compound & space group & theory & result \\
\hline
HfZrN$_{2}$ & R$\bar{3}$m & r2SCAN meta-GGA & density 10.48 g/cm³; energy above competing phases 50 meV/atom; states at Fermi level 0.31 per eV per atom \\
Hf3O3N2 & Cmcm & Boltzmann equation in the hybrid HSE06 & share of the lattice thermal conductivity that is tunnelling between modes at 300 K by the Boltzmann equation in HSE06 2.00 %; ratio of the best direction's lattice thermal conductivity to the worst's at 300 K by the Boltzmann equation in HSE06 1.42; lattice thermal conductivity in HSE06 at 300 K in the worst direction 12.9 W/(m K); mean width of the phonons, as a share of their frequency, at 300 K by the Boltzmann equation in HSE06 1.30 %; mean lattice thermal conductivity at 300 K by the Boltzmann equation in HSE06 16.20 W/(m K) \\